Simulation summary

Formula & System & Theory & Remark & Shortest edge of the pseudocubic cell [Å] & Middle edge of the pseudocubic cell [Å] & Longest edge of the pseudocubic cell [Å] \\
\hline
antipolar orthorhombic (Pbca) HfO2 & clamped to the polar phase's (001) plane at 0% biaxial strain, in its own lowest orientation & GGA-PBEsol & not checked against measurements & 4.996 & 5.018 & 5.228 \\
Ti-substituted Hf$_{0.5}$Zr$_{0.5}$O$_2$ with the tetragonal P42/nmc structure and an Ti cation fraction of 6.25% & epitaxially strained to the (111) plane of the polar phase at +2% biaxial strain, in its own lowest-energy orientation, single Hf$_{15}$Zr$_{15}$Ti$_2$O$_{64}$ SQS & GGA-PBEsol & not checked against measurements; the tetragonal cell is distorted, and is tetragonal only on average & 5.044 & 5.099 & 5.218 \\
Ca-substituted Pbca Hf$_{0.5}$Zr$_{0.5}$O$_2$ (antipolar orthorhombic), Ca/(all cations) = 3.12%, compensating O vacancy site fraction = 1.56% & epitaxially strained to the (001) plane of the polar phase at -3% biaxial strain, in its own lowest-energy orientation, single Zr$_{16}$Hf$_{15}$CaO$_{63}$ SQS & r²SCAN & not checked against measurements & 4.904 & 5.111 & 5.306 \\
Nd-doped tetragonal (P42/nmc) ZrO$_2$ with Nd on 6.25% of cation sites and compensating vacancies on 1.56% of O sites & σ = 0, single SQS configuration, Zr$_{30}$Nd$_2$O$_{63}$ & r²SCAN & not checked against measurements & 5.124 & 5.133 & 5.227 \\
non-polar orthorhombic (Pbcn) HfO2 with Ce on 12.5% of the cation sites, with the dopants clustered on neighbouring sites & unstrained Hf$_{28}$Ce$_4$O$_{64}$ supercell & r²SCAN & - & 4.986 & 5.252 & 5.724 \\
ZrO$_2$ with the monoclinic P21/c structure, Mn acceptors on 9.38% of the cation sublattice, O-site vacancies (4.69%) providing charge compensation & σ = 0, single SQS configuration, Zr$_{29}$Mn$_3$O$_{61}$ & GGA-PBEsol & not checked against measurements & 5.147 & 5.176 & 5.303 \\
orthorhombic antipolar ZrO$_2$ (space group No. 61, Pbca) containing uncompensated oxygen vacancies on 3.12% of the O sublattice & unstrained Zr$_{32}$O$_{62}$ supercell & r²SCAN & not checked against measurements & 5.047 & 5.081 & 5.269 \\
monoclinic (P21/c) HfO2 with Gd on 6.25% of the cation sites and compensating vacancies on 1.56% of the O sites & clamped to the polar phase's (001) plane at -1% biaxial strain, in its own lowest orientation, one quasi-random Hf30Gd2O63 cell & r²SCAN & not checked against measurements & 4.999 & 5.214 & 5.354 \\
Ca-substituted polar orthorhombic ZrO$_2$ with Ca on 3.12% of cation sites and 1.56% of the O sites vacant to compensate it & epitaxially strained to the (001) plane of the polar phase at +1% biaxial strain, in its own lowest-energy orientation, single Zr$_{31}$CaO$_{63}$ SQS & GGA-PBEsol & not checked against measurements & 5.029 & 5.105 & 5.312 \\
tetragonal (P42/nmc) ZrO$_2$:Ta,N with Ta at a cation-site fraction of 3.12% and N at an anion-site fraction of 1.56% & σ = 0, single SQS configuration, Zr$_{31}$TaO$_{63}$N & HSE06 & not checked against measurements & 5.074 & 5.074 & 5.206 \\
antipolar orthorhombic HfO$_2$ (Pbca) with 6.25 cat.% La, 6.25 cat.% Y and charge-compensating oxygen vacancies (3.12% of O sites) & σ = 0, single SQS configuration, Hf$_{28}$La$_2$Y$_2$O$_{62}$ & r²SCAN+rVV10 & not checked against measurements & 5.048 & 5.130 & 5.266 \\
non-polar orthorhombic (Pbcn) Hf0.5Zr0.5O2 with Ta on 3.12% of the cation sites and N on 1.56% of the anion sites & stress-free, one quasi-random Zr16Hf15TaO63N cell & GGA-PBEsol & not checked against measurements & 4.942 & 5.194 & 5.694 \\